{"compound": "In7GaP5As3", "space_group": "P3m1, trigonal", "system": "neutral vacant P site (Va_P) (site 3 of 5), calculated in a cell of 48 atoms", "method": "DFT-HSE06", "calculated largest eigenvalue gap in the neighborhood of the Fermi level [eV]": 0.296, "calculated energy separation between the highest filled and lowest empty states [eV]": 0.000, "largest on-site spin moment [μB]": 0.110}
{"compound": "Pd7In intermetallic", "space_group": "Fm-3m, cubic", "system": "Ga substitutional on In (Ga_In), substituted fraction x = 1/4", "method": "DFT-HSE06", "average DOS within approximately ±0.4 eV of the Fermi level [states/eV per atom]": 0.907}
{"compound": "La2Ni4GaSi3 (lanthanum nickel gallium silicide)", "space_group": "P-4m2, tetragonal", "system": "neutral La antisite on the Ni site (La_Ni) (site 3 of 3), calculated in a cell of 30 atoms", "method": "TM", "average DOS within approximately ±0.4 eV of the Fermi level [states/eV per atom]": 0.637}
{"compound": "Cu2HgSiS3Te", "space_group": "Cm", "system": "Sb substituting for Hg, 1 in 4", "method": "DFT-HSE06", "calculated largest eigenvalue gap in the neighborhood of the Fermi level [eV]": 0.601, "calculated energy separation between the highest filled and lowest empty states [eV]": 0.000}
{"compound": "FeAu4", "space_group": "I4/mmm", "system": "(001) surface, 9.9 Å film", "method": "PBEsol+DMFT", "largest lasting magnetic moment of any d shell in the paramagnetic regime [μB]": 2.758, "largest unscreened (instantaneous) d-shell local moment [μB]": 2.882}
{"compound": "LaCoNiAs2 (lanthanum cobalt nickel arsenide)", "system": "(100) thin film, ~8 Å thick", "method": "DFT-PBEsol", "magnetic moment per atom [μB per atom]": 0.10}
{"compound": "BaSrHfZrO6", "space_group": "P21", "method": "DFT-r2SCAN", "calculated largest eigenvalue gap in the neighborhood of the Fermi level [eV]": 4.253, "calculated energy separation between the highest filled and lowest empty states [eV]": 4.253}
{"compound": "TaWS3Se", "system": "neutral vacant S site (Va_S) (site 1 of 3) in a sheet, calculated in a cell of 36 atoms", "method": "DFT-HSE06", "vacuum work function [eV]": 5.78}
{"compound": "CaInN (calcium indium nitride)", "system": "(100) thin film, film thickness ~11 Å, plane indexed on the ordered lattice, Tl replacing the outermost In atoms", "method": "HISS", "calculated VBM–CBM gap [eV]": 0.00}
{"compound": "Pd8Ga2Ge (palladium gallium germanide)", "space_group": "Immm, orthorhombic", "method": "PET-OMAD-S (machine-learned potential)", "mean atomic volume [Å³ per atom]": 14.7}
{"compound": "Bi2InS4I", "space_group": "C2/m", "system": "(010) surface, 5.9 Å film", "method": "DFT-HSE06", "electron affinity [eV]": 4.02}
{"compound": "Ni2AuGa intermetallic", "space_group": "P4/mmm, tetragonal", "method": "optB88-vdW", "average DOS within approximately ±0.4 eV of the Fermi level [states/eV per atom]": 0.664}
{"compound": "MnNi3 intermetallic", "space_group": "P63/mmc, hexagonal", "system": "Co substitutional on Mn (Co_Mn), substituted fraction x = 1/6", "method": "AM05", "average DOS within approximately ±0.4 eV of the Fermi level [states/eV per atom]": 1.218, "spin polarization near the Fermi level [%]": -11.18, "total magnetization of the cell [μB]": 28.75, "largest on-site spin moment [μB]": 3.212}
{"compound": "Pd3Se2 (palladium selenide)", "space_group": "Cmcm, orthorhombic", "system": "(100)-oriented surface, film thickness 5.4 Å", "method": "HISS", "remark": "doubtful: it includes the strain energy of another functional's geometry", "surface energy per unit area [J/m^2]": 0.49}
{"compound": "Cs2HgF4", "space_group": "I4/mmm", "system": "(001) surface, 14.2 Å film", "method": "r²SCAN-L", "electron affinity [eV]": 2.41}
{"compound": "Hf5ZrC6", "space_group": "P-3m1", "system": "neutral Hf vacancy (site 1 of 3), 36-atom cell, from the pure elements", "method": "rMS-RPBEl", "remark": "doubtful: it includes the strain energy of another functional's geometry", "E_f [eV]": 9.66}
{"compound": "Be12Mo intermetallic", "space_group": "I4/mmm, tetragonal", "system": "neutral vacant Be site (Va_Be) (14-fold site), 52-site supercell, μ_Mo at the Mo-rich limit", "method": "DFT-HSE06", "remark": "doubtful: it includes the strain energy of another functional's geometry", "E_f [eV]": 1.34}
{"compound": "HgPb3Te4 (mercury lead telluride)", "space_group": "Pm-3m, cubic", "method": "MS2", "E_form [eV atom⁻¹]": -0.26}
{"compound": "Ni2CuAl2 intermetallic", "space_group": "P3m1, trigonal", "system": "(11-20)-oriented surface, film thickness 4.0 Å", "method": "DFT-r2SCAN", "remark": "doubtful", "average DOS within approximately ±0.2 eV of the Fermi level [states/eV per atom]": 0.590}
{"compound": "In3AlP2Sb2", "space_group": "Fmm2", "system": "neutral In-on-Al antisite, 32-atom cell", "method": "GW (G₀W₀@r²SCAN)", "calculated largest eigenvalue gap in the neighborhood of the Fermi level [eV]": 0.616, "calculated energy separation between the highest filled and lowest empty states [eV]": 0.616}
{"compound": "BaLa5Sb6 (barium lanthanum antimonide)", "space_group": "C2/m, monoclinic", "system": "(010)-oriented surface, film thickness 6.9 Å", "method": "HSEsol", "vacuum work function [eV]": 3.90}
{"compound": "MgY2 intermetallic", "space_group": "Cmcm, orthorhombic", "system": "(001)-oriented surface, film thickness 10.8 Å", "method": "DFT-r2SCAN", "vacuum work function [eV]": 3.45}
{"compound": "L12 Ni3Sn", "space_group": "Pm-3m", "system": "V substituting for Sn, 1 in 8", "method": "DFT-HSE06", "substitution energy E_sub [eV]": 0.24}
{"compound": "Zr4As3N", "space_group": "Pm-3m", "method": "PET-OMAD-S (machine-learned potential)", "E_form [eV atom⁻¹]": -1.01}